Task: estimate the HSE06 + transition-state theory with a kT/h prefactor result for a Ge dangling bond (backed by two Si and one Ge) near the interface of SiO2 on relaxed Si0.75Ge0.25(001) (0.9 Å into the Si0.75Ge0.25 from interface 1, total charge 0, reaction: Ge• + H2O → Ge-OH + H) (remark: one path at one site in one model; the released atom ends up bonded, not free; an end point may not be fully relaxed; not checked against measurements).
Answer: log10 of the zero-point-corrected forward rate per second (at 125 °C) 4.3, log10 of the zero-point-corrected forward rate per second (at 400 °C) 8.1, log10 of the zero-point-corrected reverse rate per second (at 125 °C) 5.1 and log10 of the zero-point-corrected reverse rate per second (at 400 °C) 8.5

Q: What does HSE06 + transition-state theory with a kT/h prefactor give for V_O near the interface of SiO₂ on Si₀.₅Ge₀.₅(001), Si₀.₅Ge₀.₅ lattice-matched in plane to Si (0.1 Å into the amorphous SiO2 from interface 1, total charge +1, reaction: among the atoms of Si-H-Si, a step that breaks Si-H and forms Si-Si and O-H) (remark: one path at one site in one model; a more direct path may be much lower; more than one step, with one saddle converged; not checked against measurements)?
A: The log10 of the zero-point-corrected forward rate per second (at 125 °C) is -9.3, the log10 of the zero-point-corrected forward rate per second (at 400 °C) is 0.0, the log10 of the zero-point-corrected reverse rate per second (at 125 °C) is 1.1 and the log10 of the zero-point-corrected reverse rate per second (at 400 °C) is 6.1.